Calculations on holes in h-BN (space group P63/mmc) with r2SCAN+SOC yield an absolute Seebeck coefficient S(T = 600 K) at doping level N = 1e+18 cm⁻³ of 798 μV K⁻¹, an absolute Seebeck coefficient S(T = 600 K) at doping level N = 1e+19 cm⁻³ of 600 μV K⁻¹, an absolute Seebeck coefficient S(T = 600 K) at doping level N = 1e+20 cm⁻³ of 401 μV K⁻¹ and an absolute Seebeck coefficient S(T = 600 K) at doping level N = 1e+21 cm⁻³ of 202 μV K⁻¹.

With r2SCAN+SOC, we obtain for holes in Ag1 O8 Rh1 S2 (space group C2/m) an absolute Seebeck coefficient S(T = 600 K) at doping level N = 1e+18 cm⁻³ of 752 μV K⁻¹, an absolute Seebeck coefficient S(T = 600 K) at doping level N = 1e+19 cm⁻³ of 554 μV K⁻¹, an absolute Seebeck coefficient S(T = 600 K) at doping level N = 1e+20 cm⁻³ of 355 μV K⁻¹ and an absolute Seebeck coefficient S(T = 600 K) at doping level N = 1e+21 cm⁻³ of 158 μV K⁻¹.